Relaxed structures from a DFT study of interstitial O near the interface of amorphous Al2O3 on amorphous In3GaZn2O8

They can include metastable forms and reference structures, such as a clean host or a free molecule. Learned potentials proposed many of the starting structures, and made any amorphous part.

A periodic cell (Al52Ga10In30O159Zn20, charge -1, net moment 1 μB), relaxed in r2SCAN:
271
Lattice="11 0 0 0 11 0 0 0 26.1985" pbc="T T T"
O 7.525 9.45 0.249
O 0.376 10.139 0.183
In 8.321 3.509 0.282
In 2.541 3.768 0.589
O 5.58 7.122 0.608
Zn 6.871 0.201 0.815
Zn 3.553 0.387 0.752
Ga 5.747 5.233 1.045
O 9.26 5.193 0.982
O 5.956 3.182 1.14
In 3.496 7.459 1.078
In 9.387 9.138 1.117
O 1.344 7.778 1.159
O 3.862 5.217 1.407
In 0.116 6.068 1.414
Zn 0.042 2.49 1.558
O 9.174 2.275 1.7
O 3.288 9.712 1.713
O 3.301 2.071 1.904
Zn 1.348 9.748 1.938
O 1.041 4.026 2.249
O 9.435 7.505 2.443
O 5.851 0.12 2.463
O 0.864 0.852 2.538
O 8.86 10.545 2.593
Zn 8.476 5.709 2.685
In 5.34 2.141 2.807
O 6.542 5.625 2.759
O 3.947 7.293 3.141
Zn 4.139 5.207 3.402
Ga 10.356 0.141 3.484
Ga 2.349 1.572 3.455
Zn 8.87 2.747 3.525
In 4.312 9.488 3.544
O 0.589 6.549 3.618
O 0.26 9.481 3.626
O 7.165 1.981 3.958
O 9.454 4.521 4.017
Ga 10.197 7.752 4.15
O 4.726 3.552 4.218
O 6.18 8.93 4.188
In 7.291 10.71 4.186
O 3.554 0.398 4.271
In 0.668 4.468 4.303
Zn 2.338 7.157 4.288
O 10.017 1.503 4.618
In 6.463 6.899 4.577
O 2.685 5.322 4.82
O 1.783 2.611 4.866
O 8.563 7.151 5.069
O 2.995 8.742 5.226
Zn 1.219 9.506 5.359
In 6.345 2.887 5.659
O 6.879 5.001 5.692
O 8.828 10.154 5.652
O 10.877 8.126 5.911
Zn 4.333 0.505 6.046
O 6.367 0.493 6.011
In 8.988 5.003 6.078
In 3.189 3.91 6.174
O 0.14 4.872 6.296
O 5.238 6.985 6.301
In 9.178 1.04 6.514
Zn 1.216 1.611 6.499
O 4.536 2.379 6.607
O 8.16 2.963 6.787
O 1.196 10.681 6.844
In 8.899 8.416 6.937
Zn 0.425 6.591 7.066
In 3.936 8.282 7.151
Zn 5.918 5.511 7.337
O 10.648 2.031 7.476
O 4.322 10.33 7.625
O 2.161 2.864 7.713
O 9.4 6.42 7.682
O 1.841 7.772 7.858
In 6.472 10.778 8.04
O 4.23 4.739 8.071
O 7.217 8.768 8.154
Ga 0.953 9.475 8.187
O 8.414 0.574 8.456
In 4.032 2.571 8.699
O 10.222 9.104 8.77
O 5.997 1.755 8.891
In 7.836 2.81 8.906
O 6.895 4.848 8.935
In 0.405 3.023 9.069
Zn 8.681 5.651 9.309
O 4.394 8.086 9.293
O 9.516 3.903 9.791
Zn 2.351 7.523 9.813
O 1.813 9.69 9.809
In 3.941 10.146 9.873
O 3.251 1.126 10.025
In 4.926 5.206 10.062
In 6.62 8.274 10.14
O 6.055 10.342 10.225
In 9.27 0.143 10.292
O 10.871 1.399 10.394
O 1.831 3.666 10.395
Ga 10.236 8.078 10.368
O 8.582 7.226 10.491
O 0.607 6.906 10.616
Zn 1.475 0.424 10.697
O 4.677 3.257 10.691
Zn 6.006 1.603 10.914
O 7.995 1.77 10.934
O 3.255 6.271 11.024
O 6.079 6.482 11.221
O 10.007 9.57 11.534
Ga 3.078 2.656 11.562
In 1.494 5.236 11.755
In 9.35 3.049 11.941
O 3.621 9.502 11.978
Zn 7.99 6.376 12.245
O 2.082 1.266 12.341
In 4.485 7.457 12.296
O 6.172 8.695 12.546
O 5.125 1.286 12.617
O 10.869 4.288 12.701
O 7.995 4.529 12.69
O 2.897 4.029 12.79
Zn 5.323 10.399 12.762
O 10.019 1.459 13.272
Ga 9.97 9.002 13.343
O 8.553 7.836 13.377
Ga 0.84 1.401 13.646
In 2.384 9.355 13.647
O 0.6 8.196 13.755
O 3.403 7.496 13.993
Ga 5.755 1.989 14.181
O 5.548 3.853 14.219
Al 7.345 4.11 14.274
O 7.578 2.321 14.367
Zn 3.676 4.465 14.413
O 10.099 6.046 14.365
Al 0.021 4.266 14.486
In 7.065 8.647 14.535
O 1.239 10.848 14.543
O 6.204 10.543 14.614
O 1.447 5.317 14.782
O 9.454 10.006 14.824
O 0.867 2.741 14.859
Al 0.664 6.934 15.054
In 9.157 1.205 15.244
O 7.305 5.592 15.336
O 9.442 3.974 15.432
O 3.12 9.432 15.675
O 5.168 1.592 15.932
O 4.019 5.805 15.895
Al 9.043 5.779 15.882
Al 3.618 7.66 15.859
O 5.634 7.691 15.868
O 10.168 7.282 16.128
Al 1.812 10.491 16.237
Al 6.088 0.1 16.27
O 2.966 3.53 16.302
Al 5.752 5.862 16.35
O 1.895 7.109 16.346
Al 9.716 9.035 16.333
Al 2.249 5.251 16.516
Al 1.236 2.591 16.628
O 7.998 8.662 16.577
O 7.767 0.454 16.745
O 2.121 1.089 16.849
O 10.41 1.903 16.916
O 0.271 9.751 16.941
Al 4.491 2.907 16.957
O 0.552 4.277 17.08
O 5.708 4.202 17.206
Al 9.722 3.549 17.306
O 5.471 9.875 17.375
Al 6.509 8.303 17.451
O 8.863 5.177 17.581
O 7.985 2.877 17.828
O 6.599 6.45 17.919
O 3.912 7.768 17.852
Al 7.247 4.465 18.085
O 2.579 10.227 18.237
Al 7.879 1.222 18.329
O 2.474 5.32 18.324
Al 4.089 9.414 18.346
O 4.19 2.038 18.449
Al 2.54 1.102 18.683
O 1.421 2.555 18.714
Al 0.812 9.611 18.656
Al 2.669 6.966 18.826
Al 1.061 4.383 18.989
O 6.443 0.599 19.187
O 10.156 3.493 19.18
O 1.3 8.004 19.172
O 6.796 8.578 19.225
O 10.117 9.1 19.266
O 9.264 0.87 19.378
Al 10.836 1.841 19.414
O 0.756 0.207 19.523
O 0.021 5.754 19.496
Al 7.185 6.84 19.642
Al 5.039 1.553 19.94
O 7.44 4.758 19.851
Al 9.398 5.042 19.919
Al 10.631 7.447 19.898
O 8.887 6.823 20.02
O 4.514 9.393 20.144
Al 6.358 10.01 20.291
Al 9.438 10.351 20.264
O 3.328 0.886 20.39
O 3.417 6.795 20.446
O 1.856 4.286 20.801
O 5.909 6.431 20.84
O 5.865 2.863 20.924
O 7.941 10.2 21.096
O 0.414 1.921 21.202
Al 4.78 7.785 21.238
Al 6.092 4.68 21.259
Al 0.913 0.216 21.405
O 5.533 0.386 21.413
Al 2.921 5.503 21.524
O 2.039 9.851 21.549
Al 3.755 10.492 21.485
O 0.09 7.47 21.625
O 9.723 4.695 21.673
O 10.384 10.422 21.732
Al 1.369 3.103 22.008
O 6.122 8.782 21.972
Al 6.405 1.738 22.24
O 4.335 4.602 22.156
Al 1.665 8.161 22.358
Al 0.104 5.777 22.49
O 3.596 8.268 22.551
O 8.099 2.155 22.68
O 1.889 6.317 22.697
Al 7.537 9.498 22.655
O 7.131 4.792 22.789
O 2.758 2.413 22.94
Al 8.699 3.892 22.867
O 0.665 4.07 23.248
O 3.925 10.9 23.315
O 0.964 0.443 23.439
Al 10.457 10.003 23.424
Al 4.106 3.431 23.475
O 8.983 8.874 23.47
O 7.011 10.971 23.644
O 5.548 2.389 23.664
Al 2.604 0.895 23.86
O 0.739 8.81 23.86
O 10.135 5.977 23.958
O 5 6.405 24.082
Al 8.321 1.208 24.213
Al 6.548 5.717 24.209
Al 4.107 7.86 24.175
Al 5.35 10.744 24.362
O 9.273 3.54 24.523
Al 9.294 7.388 24.457
O 9.774 0.289 24.564
O 7.572 7.068 24.81
O 5.346 9.043 24.814
Al 10.976 4.111 24.855
Al 0.465 0.718 25.333
O 3.986 3.412 25.261
O 2.797 8.034 25.331
O 2.298 0.785 25.553
O 7.424 1.76 25.637
Al 5.657 2.597 25.58
O 6.574 4.563 25.555
Al 1.005 8.455 25.628
O 5.151 0.748 25.82
O 0.334 2.466 25.787
Al 6.539 8.162 25.799
O 1.044 5.04 25.948
O 10.233 7.853 25.868

A periodic cell (Al52Ga10In30O159Zn20, charge +1, net moment 1 μB), relaxed in HSE06:
271
Lattice="11 0 0 0 11 0 0 0 26.1985" pbc="T T T"
O 0.343 10.027 0.217
O 7.55 9.438 0.257
In 8.249 3.51 0.389
O 5.531 7.136 0.582
In 2.578 3.731 0.652
Zn 6.964 0.203 0.833
Zn 3.619 0.319 0.796
O 9.246 5.16 1.008
Ga 5.735 5.258 1.04
O 5.993 3.183 1.146
In 3.486 7.447 1.115
In 9.404 9.091 1.073
O 1.344 7.687 1.16
O 3.863 5.203 1.414
In 0.103 6.002 1.419
Zn 0.061 2.42 1.622
O 9.191 2.253 1.702
O 3.275 9.651 1.759
O 3.295 2.032 1.917
Zn 1.34 9.702 1.963
O 1.052 3.971 2.292
O 5.848 0.125 2.433
O 9.465 7.487 2.387
O 8.842 10.518 2.543
O 0.864 0.789 2.565
O 6.526 5.657 2.735
Zn 8.457 5.745 2.692
In 5.34 2.121 2.771
O 3.95 7.247 3.174
Zn 4.097 5.161 3.41
Ga 10.307 0.101 3.479
Ga 2.331 1.548 3.471
Zn 8.865 2.744 3.514
O 0.568 6.508 3.616
O 0.228 9.45 3.621
In 4.252 9.454 3.592
O 7.157 1.985 3.929
O 9.433 4.522 4.006
Ga 10.198 7.742 4.09
In 7.24 10.718 4.128
O 4.699 3.498 4.178
O 6.125 8.95 4.202
O 3.516 0.362 4.278
In 0.63 4.444 4.322
Zn 2.317 7.103 4.285
In 6.378 6.914 4.537
O 10.044 1.515 4.576
O 2.648 5.271 4.832
O 1.761 2.583 4.889
O 8.51 7.161 4.956
O 2.91 8.714 5.209
Zn 1.153 9.506 5.381
O 8.818 10.22 5.533
In 6.289 2.916 5.582
O 6.814 5.031 5.646
O 10.803 8.131 5.876
Zn 4.304 0.537 6.03
O 6.33 0.538 5.962
In 8.926 5.05 6.011
In 3.11 3.873 6.189
O 0.073 4.886 6.3
O 5.138 6.982 6.252
In 9.112 1.111 6.412
Zn 1.143 1.588 6.508
O 4.514 2.411 6.617
O 8.1 3.015 6.702
In 8.833 8.454 6.749
O 1.191 10.67 6.871
Zn 0.339 6.619 7.057
In 3.853 8.294 7.097
Zn 5.819 5.507 7.271
O 10.572 2.013 7.479
O 9.3 6.496 7.585
O 4.298 10.318 7.587
O 2.105 2.841 7.743
O 1.745 7.811 7.867
O 7.155 8.814 7.897
In 6.396 10.811 7.966
O 4.141 4.724 8.053
Ga 0.914 9.519 8.243
O 8.295 0.648 8.308
In 3.983 2.554 8.698
In 7.721 2.853 8.773
O 10.163 9.27 8.832
O 5.925 1.758 8.937
O 6.803 4.87 8.878
In 0.364 3.068 9.024
Zn 8.588 5.717 9.187
O 4.356 8.049 9.184
O 9.441 3.969 9.618
Zn 2.211 7.587 9.815
In 6.531 8.18 9.762
O 1.823 9.685 9.864
In 3.962 10.099 9.868
In 9.298 0.205 10.017
O 3.311 1.055 9.951
In 4.738 5.263 9.984
O 6.065 10.186 10.174
O 10.92 1.388 10.279
O 1.762 3.86 10.366
O 8.446 7.296 10.373
Ga 10.067 8.209 10.413
Zn 1.564 0.538 10.627
O 0.423 7.011 10.603
O 4.549 3.328 10.737
O 7.979 1.813 10.793
Zn 5.941 1.645 10.911
O 3.152 6.38 11.028
O 5.952 6.551 11.035
O 9.639 9.732 11.474
Ga 2.927 2.957 11.595
In 9.123 3.255 11.64
In 1.344 5.407 11.733
Zn 7.73 6.572 12.126
O 3.791 9.504 12.065
O 2.16 1.431 12.294
In 4.517 7.474 12.273
O 10.887 3.611 12.464
O 7.917 4.671 12.588
O 5.471 1.146 12.685
O 6.349 8.401 12.795
Zn 5.605 10.238 12.817
O 2.776 4.25 12.915
Ga 10.198 10.058 13.219
O 10.207 0.907 13.401
O 0.444 8.692 13.39
O 8.857 7.468 13.46
Ga 0.967 1.504 13.631
O 0.429 5.884 13.568
In 2.469 9.325 13.702
Al 10.528 7.295 13.984
O 3.516 7.481 14.025
Al 10.945 4.26 14.074
Ga 5.972 1.996 14.195
O 5.709 3.841 14.242
Al 7.56 4.222 14.264
O 7.798 2.404 14.386
Zn 3.894 4.473 14.379
In 7.351 8.499 14.613
O 1.485 10.97 14.589
O 6.433 10.385 14.689
O 0.919 2.946 14.772
O 9.356 9.9 14.892
O 9.456 4.503 14.969
In 9.097 1.06 15.309
O 7.29 5.625 15.419
O 10.089 7.25 15.736
O 3.193 9.402 15.729
Al 3.8 7.671 15.848
O 5.326 1.5 15.914
O 1.829 7.32 15.871
O 3.994 5.765 16.009
Al 8.982 5.871 16.01
O 1.39 6.114 16.023
O 5.684 7.617 15.977
O 3.112 3.38 16.261
Al 1.9 10.483 16.31
Al 6.166 10.968 16.306
Al 5.777 5.802 16.446
Al 9.809 8.923 16.352
Al 1.171 2.54 16.498
O 10.367 2.009 16.683
O 8.108 8.485 16.691
O 7.815 0.367 16.846
Al 2.518 4.932 16.823
O 2.017 1.102 16.965
Al 4.62 2.745 16.981
O 0.329 9.684 16.951
O 0.706 4.106 17.229
O 5.75 4.117 17.247
O 5.51 9.773 17.423
Al 9.809 3.472 17.534
Al 6.576 8.225 17.526
O 8.939 5.059 17.562
O 8.053 2.813 17.897
O 3.808 7.704 17.862
O 6.659 6.34 17.994
Al 7.284 4.396 18.149
O 2.608 10.208 18.234
Al 7.915 1.157 18.421
Al 4.102 9.348 18.387
O 4.236 1.941 18.478
O 2.58 5.247 18.525
Al 0.852 9.569 18.703
Al 2.553 1.078 18.791
O 1.468 2.492 19.018
Al 2.739 6.91 19.025
O 1.335 7.926 19.146
O 6.473 0.531 19.216
Al 1.122 4.287 19.168
O 10.192 3.401 19.297
O 6.822 8.48 19.281
O 10.173 9.028 19.29
O 9.351 0.812 19.399
O 0.039 5.68 19.466
O 0.795 0.132 19.631
Al 10.905 1.778 19.66
Al 7.222 6.756 19.733
O 7.511 4.699 19.9
Al 10.679 7.371 19.93
Al 5.084 1.474 20.016
Al 9.44 4.988 20.018
O 8.935 6.758 20.059
O 4.535 9.302 20.167
Al 6.382 9.933 20.338
Al 9.499 10.281 20.298
O 3.38 0.805 20.441
O 3.44 6.741 20.615
O 5.931 6.341 20.895
O 5.914 2.787 20.991
O 1.822 4.3 20.978
O 7.984 10.156 21.092
O 5.58 0.312 21.433
O 0.419 1.832 21.388
Al 6.128 4.588 21.354
Al 4.846 7.718 21.357
Al 0.947 0.122 21.537
Al 3.793 10.401 21.537
O 0.18 7.363 21.633
O 2.068 9.767 21.579
O 9.843 4.6 21.688
Al 2.945 5.465 21.72
O 10.407 10.334 21.784
O 6.185 8.749 21.985
Al 1.362 3.055 22.141
O 4.359 4.518 22.241
Al 6.51 1.636 22.33
Al 1.696 8.116 22.43
Al 0.126 5.716 22.575
O 3.633 8.287 22.6
O 8.163 2.253 22.715
Al 7.559 9.544 22.689
O 7.178 4.813 22.849
O 1.904 6.288 22.874
O 2.749 2.356 23.037
Al 8.804 4.043 23.004
O 3.973 10.879 23.331
O 0.652 4.024 23.377
O 1.013 0.338 23.483
Al 4.134 3.333 23.535
O 8.965 8.861 23.514
Al 10.436 9.951 23.485
O 7.039 0.054 23.592
O 5.575 2.323 23.709
O 9.831 5.856 23.811
Al 2.641 0.808 23.919
O 0.721 8.745 23.885
O 5.005 6.443 24.014
Al 6.531 5.74 24.235
Al 4.135 7.897 24.231
Al 8.526 1.458 24.284
Al 5.413 10.787 24.37
Al 9.236 7.338 24.453
O 9.82 0.287 24.596
O 9.332 3.324 24.619
O 5.382 9.08 24.82
O 7.537 7.078 24.858
Al 0.056 3.817 24.993
O 4.002 3.351 25.311
Al 0.521 0.57 25.388
O 2.81 8.027 25.363
O 2.336 0.586 25.593
Al 5.677 2.547 25.609
O 6.568 4.592 25.578
Al 1.007 8.367 25.644
O 7.449 1.762 25.669
O 10.248 7.74 25.828
Al 6.532 8.184 25.825
O 5.183 0.732 25.854
O 0.445 2.294 25.868
O 1.012 4.908 25.995

A periodic cell (Al52Ga10In30O159Zn20), relaxed in HSE06:
271
Lattice="11 0 0 0 11 0 0 0 26.1985" pbc="T T T"
O 0.314 10.037 0.203
O 7.52 9.438 0.253
In 8.248 3.484 0.386
O 5.54 7.158 0.631
In 2.576 3.749 0.651
Zn 6.895 0.199 0.796
Zn 3.576 0.336 0.763
O 9.233 5.139 1.026
Ga 5.742 5.274 1.048
O 5.979 3.171 1.15
In 3.468 7.449 1.082
O 1.314 7.69 1.129
In 9.371 9.073 1.08
O 3.87 5.207 1.42
In 0.09 5.995 1.402
Zn 0.062 2.397 1.604
O 9.189 2.235 1.716
O 3.27 9.666 1.738
O 3.308 2.028 1.915
Zn 1.332 9.689 1.934
O 1.051 3.96 2.267
O 9.467 7.465 2.404
O 5.867 0.111 2.45
O 0.877 0.78 2.575
O 8.87 10.474 2.595
Zn 8.467 5.701 2.722
In 5.357 2.114 2.795
O 6.525 5.648 2.77
O 3.935 7.268 3.136
Zn 4.163 5.18 3.418
Ga 10.343 0.075 3.504
Ga 2.364 1.521 3.466
Zn 8.896 2.699 3.543
O 0.597 6.492 3.601
O 0.263 9.424 3.624
In 4.296 9.448 3.552
O 7.173 1.958 3.956
O 9.459 4.485 4.027
Ga 10.224 7.716 4.105
O 4.745 3.505 4.21
O 6.156 8.934 4.218
In 7.288 10.694 4.166
O 3.576 0.362 4.283
In 0.676 4.435 4.305
Zn 2.346 7.101 4.284
O 10.039 1.458 4.624
In 6.462 6.908 4.592
O 2.697 5.269 4.833
O 1.799 2.575 4.867
O 8.567 7.136 5.01
O 2.985 8.706 5.212
Zn 1.216 9.471 5.361
In 6.357 2.887 5.631
O 8.844 10.164 5.619
O 6.887 4.994 5.693
O 10.874 8.086 5.877
Zn 4.38 0.513 6.04
O 6.414 0.511 6.024
In 8.994 4.987 6.056
In 3.177 3.848 6.17
O 0.139 4.852 6.285
O 5.212 6.952 6.286
In 9.152 1.036 6.505
Zn 1.198 1.58 6.489
O 4.573 2.386 6.633
O 8.148 2.957 6.791
O 1.22 10.656 6.834
In 8.925 8.407 6.851
Zn 0.422 6.576 7.05
In 3.936 8.288 7.106
Zn 5.889 5.471 7.319
O 10.634 2.006 7.463
O 9.384 6.411 7.636
O 4.358 10.319 7.611
O 2.164 2.822 7.723
O 1.845 7.775 7.827
O 7.215 8.768 7.98
In 6.487 10.79 8.034
O 4.216 4.706 8.099
Ga 0.969 9.472 8.184
O 8.405 0.594 8.474
In 4.03 2.554 8.714
O 10.232 9.101 8.719
In 7.817 2.806 8.893
O 6.874 4.835 8.941
O 5.984 1.748 8.977
In 0.393 2.979 9.051
O 4.4 8.071 9.222
Zn 8.685 5.621 9.252
O 9.519 3.883 9.764
Zn 2.341 7.563 9.772
O 1.859 9.678 9.797
In 6.589 8.183 9.871
In 3.999 10.145 9.851
O 3.296 1.103 10.026
In 4.879 5.217 10.047
O 6.113 10.205 10.179
In 9.238 0.195 10.32
Ga 10.18 8.091 10.294
O 10.906 1.344 10.361
O 1.789 3.688 10.384
O 8.536 7.225 10.405
O 0.569 6.943 10.549
Zn 1.54 0.437 10.666
O 4.606 3.296 10.752
Zn 5.991 1.744 10.985
O 8.004 1.826 10.952
O 3.24 6.328 11.01
O 6.026 6.553 11.128
O 9.864 9.544 11.502
Ga 2.986 2.769 11.596
In 1.455 5.319 11.652
In 9.322 3.152 11.922
O 3.702 9.555 11.979
Zn 7.859 6.436 12.138
O 2.085 1.313 12.347
In 4.49 7.521 12.263
O 10.845 4.42 12.619
O 7.918 4.58 12.625
O 5.298 1.274 12.709
O 6.203 8.609 12.717
O 2.803 4.15 12.83
Zn 5.462 10.383 12.845
O 9.995 1.521 13.265
Ga 9.906 8.947 13.28
O 8.651 7.608 13.484
Ga 0.807 1.383 13.628
O 0.585 8.198 13.588
In 2.422 9.431 13.605
O 3.415 7.564 13.977
Ga 5.832 2.099 14.239
O 5.592 3.947 14.246
Al 7.448 4.251 14.294
Al 0.07 4.271 14.353
Zn 3.719 4.516 14.412
O 7.642 2.467 14.489
O 1.204 10.831 14.541
In 7.124 8.559 14.588
O 6.354 10.498 14.68
O 0.897 2.792 14.777
O 9.41 9.947 14.786
O 1.228 5.494 14.861
Al 0.673 7.125 14.986
O 9.466 4.534 15.061
In 9.069 1.109 15.189
O 7.234 5.685 15.403
O 3.276 9.619 15.568
O 10.123 7.291 15.834
Al 3.744 7.806 15.805
O 5.209 1.591 15.944
O 3.874 5.883 15.938
O 5.619 7.689 15.913
Al 8.929 5.954 15.995
O 1.872 7.763 16.126
O 2.972 3.506 16.238
Al 6.092 0.072 16.303
Al 9.721 9.012 16.316
Al 1.844 10.477 16.254
Al 5.654 5.862 16.407
Al 1.135 2.557 16.552
Al 2.21 5.112 16.645
O 8.036 8.521 16.619
O 10.295 2.017 16.689
O 7.782 0.413 16.782
O 2.03 1.103 16.858
Al 4.47 2.877 16.968
O 0.237 9.758 16.953
O 0.551 4.194 17.121
O 1.538 6.768 17.096
O 5.658 4.202 17.217
Al 9.732 3.548 17.437
O 5.469 9.84 17.408
Al 6.511 8.28 17.501
O 8.858 5.149 17.57
O 7.977 2.887 17.846
O 3.833 7.77 17.824
O 6.573 6.42 17.953
Al 7.205 4.468 18.105
O 2.553 10.225 18.174
Al 7.876 1.223 18.348
Al 4.056 9.391 18.371
O 4.16 2.017 18.452
O 2.548 5.141 18.454
Al 2.51 1.096 18.705
Al 0.786 9.602 18.686
O 1.364 2.498 18.804
Al 2.583 6.899 18.8
Al 1.084 4.314 19.101
O 6.431 0.606 19.173
O 10.142 3.459 19.229
O 1.319 8.052 19.317
O 6.777 8.541 19.257
O 10.093 9.07 19.259
O 9.286 0.86 19.365
O 0.032 5.736 19.475
O 0.745 0.167 19.59
Al 10.839 1.817 19.57
Al 7.171 6.804 19.694
O 7.432 4.763 19.861
Al 9.398 5.036 19.948
Al 10.636 7.432 19.931
Al 5.034 1.551 19.963
O 8.889 6.798 20.013
O 4.482 9.379 20.141
Al 6.332 9.999 20.301
Al 9.437 10.329 20.262
O 3.318 0.868 20.384
O 3.39 6.756 20.44
O 1.803 4.254 20.892
O 5.892 6.41 20.883
O 5.861 2.85 20.962
O 7.928 10.207 21.073
Al 4.746 7.764 21.235
O 0.399 1.877 21.299
Al 6.08 4.654 21.318
O 5.524 0.388 21.393
Al 0.904 0.165 21.484
Al 3.756 10.495 21.485
O 9.771 4.638 21.637
Al 2.896 5.492 21.556
O 2.052 9.832 21.594
O 0.046 7.435 21.662
O 10.363 10.378 21.745
O 6.09 8.81 21.95
Al 1.331 3.077 22.101
O 4.307 4.586 22.198
Al 6.451 1.706 22.294
Al 1.639 8.133 22.364
Al 0.047 5.744 22.517
O 3.568 8.204 22.557
O 8.115 2.277 22.692
O 1.827 6.278 22.728
Al 7.49 9.562 22.65
O 7.126 4.84 22.834
O 2.723 2.401 23.02
Al 8.765 4.076 22.981
O 0.585 4.032 23.329
O 3.938 10.898 23.298
O 0.966 0.405 23.449
Al 10.38 9.955 23.434
Al 4.095 3.41 23.512
O 8.904 8.873 23.471
O 6.99 0.069 23.575
O 5.538 2.388 23.688
O 9.772 5.861 23.785
Al 2.605 0.841 23.882
O 0.688 8.78 23.859
O 4.945 6.398 24.142
Al 8.471 1.45 24.246
Al 6.497 5.736 24.244
Al 4.088 7.872 24.189
Al 5.369 10.779 24.34
Al 9.191 7.356 24.416
O 9.773 0.282 24.56
O 9.293 3.337 24.599
O 7.498 7.09 24.84
O 5.334 9.071 24.796
Al 0.028 3.811 24.958
Al 0.481 0.572 25.339
O 3.976 3.377 25.301
O 2.771 8.028 25.336
O 2.303 0.596 25.556
Al 5.65 2.568 25.592
O 6.571 4.593 25.594
Al 0.968 8.385 25.614
O 7.418 1.762 25.653
O 5.152 0.737 25.824
O 0.395 2.287 25.845
O 10.205 7.755 25.797
Al 6.492 8.188 25.81
O 0.99 4.897 25.971
